r2SCAN+rVV10 gives a freestanding (011)-oriented monoclinic HfO₂ (P21/c) thin film with a thickness of 16 cation layers (bare) (remark: not checked against measurements) a surface energy (mean of both faces) of 2.0 J/m², an energy relative to the bulk monoclinic (P21/c) phase of 288.5 meV per cation and a magnitude of the difference between its faces' vacuum levels of 0.01 eV.

transition-state theory on rev-vdW-DF2//r2SCAN+rVV10 gives the etch step SOCl2(g) → Cl (on 3 Mo) + SOCl (near the surface, with no covalent bond to it) (SOCl2 breaking its S-Cl bond) on monolayer MoS2, with one top S in 16 missing (1.40 nm² cell) (remark: not checked against measurements; the path was followed in a higher electronic state) a log10 of the rate of crossing the barrier in s⁻¹ (from the gas at 1 Torr, per free site, 250 °C) of 3.2, a log10 of the rate of crossing the barrier in s⁻¹ (from the gas at 1 Torr, per free site, 600 °C) of 2.6, a log10 of the rate constant of crossing the barrier in s⁻¹ (from the adsorbed state, 25 °C) of 10.2, a log10 of the rate constant of crossing the barrier in s⁻¹ (from the adsorbed state, 250 °C) of 11.1 and a log10 of the rate constant of crossing the barrier in s⁻¹ (from the adsorbed state, 600 °C) of 11.5.

rev-vdW-DF2 with HSE06 band edges predicts that an antimony atom occupying a magnesium lattice site (Sb_{Mg}) in periclase (MgO) (with the pure elements as reservoirs) (remark: not checked against measurements) has a formation energy with Fermi level in mid gap of 6.58 eV and a most stable charge with Fermi level in mid gap of 1 e.

r2SCAN + defect scattering theory predicts that a cobalt atom occupying a silicon lattice site (Co_{Si}) in hexagonal VSi₂ [P6₂22] (remark: not checked against measurements; only the initial slope, as a whole at.% may add far less; it's magnetic in only some functionals) has a residual resistivity in the dilute limit (averaged over directions) of 59.9 μΩ cm per at.%, a residual resistivity in the dilute limit (along a) of 68.6 μΩ cm per at.% and a residual resistivity in the dilute limit (along c) of 42.6 μΩ cm per at.%.

ωB97X-D3(BJ) predicts that gaseous AlH2(NMe3) (name: dihydrido(trimethylamine)aluminium) has a Al-H distance (center to ligand) of 1.613 Å, a Al-N distance of 2.070 Å, a H-Al-H angle of 117 degrees and a H-Al-N angle of 98 degrees.

RPBE//rev-vdW-DF2 gives the reaction Co(CO)₄(g) + 2 SiH₄(g) → CoSi₂(s) + 4 CO(g) + 4 H₂(g), per Co(CO)₄ consumed (remark: this method missed its lab check, putting depositions too far uphill) an electronic reaction energy of 0.94 eV, a reaction free energy with each gas at 1 bar (200 °C) of -2.15 eV, a reaction free energy with each gas at 1 bar (300 °C) of -2.73 eV and a reaction free energy with each gas at 1 bar (400 °C) of -3.31 eV.

r2SCAN gives an O atom (bonded to 1 In and 3 Zn; 3.24 Å from the defect) at interstitial H (charge +1; as a hydroxyl; nearest metals Zn at 2.4 Å, Zn at 2.5 Å, Zn at 2.5 Å, Zn at 2.5 Å and In at 2.6 Å) in a-InZnO (In:Zn = 1:3) (remark: such values missed their lab check; a learned potential made the glass) a quadrupole coupling C_Q of ¹⁷O of -3.10 MHz and a field-gradient asymmetry η of 0.81.

transition-state theory on rev-vdW-DF2//r2SCAN+rVV10 predicts that the reaction O-H* + Mo(NMe2)4 → O-Mo(NMe2)3* + HNMe2 (Mo(NMe2)4 = tetrakis(dimethylamido)molybdenum) at a full inhibitor layer of aniline (bound by aniline + OH* → C6H6N* + H2O; 4.5 per nm²), less one molecule per cell, on OH-terminated amorphous Al₂O₃ (7.2 OH nm⁻²) (1.11 nm² cell, gas at 10 Pa) (remark: not checked against measurements; from a constrained structure, not a true saddle; one patch of a glass that a learned potential made; the final products' energy is unknown; the slab has a lower form; with estimated vibrations) has a log10 of the net rate per site in s⁻¹, ignoring competing reactions (150 °C) of -60.4, a log10 of the net rate per site in s⁻¹, ignoring competing reactions (250 °C) of -49.9 and a log10 of the net rate per site in s⁻¹, ignoring competing reactions (350 °C) of -42.7.